1. ScSiH (Cmcm, orthorhombic): r2SCAN crystal density 3.29 g/cm^3, decomposition energy (negative if stable) 23 meV atom⁻¹, cohesive energy (E_coh) 4.32 eV/atom, N(EF) 0.17 per eV per atom
2. Li₄MgGa (P6/mmm, hexagonal): r2SCAN crystal density 1.97 g/cm^3, decomposition energy (negative if stable) 2 meV atom⁻¹, cohesive energy (E_coh) 1.99 eV/atom, N(EF) 0.34 per eV per atom
3. CsZnPS₄ (P4/n, tetragonal): r²SCAN+rVV10 crystal density 3.10 g/cm^3, decomposition energy (negative if stable) 31 meV atom⁻¹, cohesive energy (E_coh) 3.47 eV/atom
4. NbRh2B2 (P4/mbm): r2SCAN crystal density 9.26 g/cm^3, decomposition energy (negative if stable) 491 meV atom⁻¹, cohesive energy (E_coh) 6.06 eV/atom, N(EF) 0.58 per eV per atom
5. LaRu2Ga2C (P4/mmm): r2SCAN crystal density 8.45 g/cm^3, decomposition energy (negative if stable) -10 meV atom⁻¹, N(EF) 0.66 per eV per atom
6. MgSc₂O₄ (Imma, orthorhombic): r2SCAN crystal density 3.59 g/cm^3, decomposition energy (negative if stable) 74 meV atom⁻¹, cohesive energy (E_coh) 6.55 eV/atom
7. Zr₄Nb₅MoAl₂ (Amm2, orthorhombic): r2SCAN crystal density 7.03 g/cm^3, decomposition energy (negative if stable) 52 meV atom⁻¹, cohesive energy (E_coh) 5.82 eV/atom, N(EF) 1.25 per eV per atom
8. Na₂Mo₃As₃ (P-6m2, hexagonal): r²SCAN+rVV10 crystal density 5.58 g/cm^3, decomposition energy (negative if stable) 43 meV atom⁻¹, cohesive energy (E_coh) 4.03 eV/atom, N(EF) 0.42 per eV per atom
9. BiSbO3 (P21/m): r²SCAN+rVV10 crystal density 7.35 g/cm^3, decomposition energy (negative if stable) 85 meV atom⁻¹, cohesive energy (E_coh) 4.13 eV/atom
10. Zr3Nb2Si5 (Cmcm): r2SCAN crystal density 5.98 g/cm^3, decomposition energy (negative if stable) 70 meV atom⁻¹, cohesive energy (E_coh) 6.15 eV/atom, N(EF) 0.47 per eV per atom
11. brannerite cadmium metavanadate: r²SCAN+rVV10 crystal density 4.89 g/cm^3, decomposition energy (negative if stable) -31 meV atom⁻¹, cohesive energy (E_coh) 5.49 eV/atom [experiment: density 4280 kg/m³]
12. LiIr₄Pt₂Cu (P3m1, trigonal): r2SCAN crystal density 18.28 g/cm^3, decomposition energy (negative if stable) 80 meV atom⁻¹, cohesive energy (E_coh) 5.81 eV/atom, N(EF) 0.77 per eV per atom
13. Sr(N3)2 (I4/mmm): r2SCAN crystal density 2.58 g/cm^3, decomposition energy (negative if stable) 89 meV atom⁻¹, cohesive energy (E_coh) 4.55 eV/atom [experiment: Sr(N3)2 (Fddd): density 2.73 g/cm³]
14. LiNbO3-type LiUO₃: r²SCAN+U crystal density 7.59 g/cm^3, decomposition energy (negative if stable) -34 meV atom⁻¹
15. LiPH2 (Fddd): r²SCAN+rVV10 crystal density 1.21 g/cm^3, decomposition energy (negative if stable) 14 meV atom⁻¹, cohesive energy (E_coh) 2.75 eV/atom
16. TiRh₆B₄ (P-6m2, hexagonal): r2SCAN crystal density 9.57 g/cm^3, decomposition energy (negative if stable) 222 meV atom⁻¹, cohesive energy (E_coh) 5.99 eV/atom, N(EF) 0.70 per eV per atom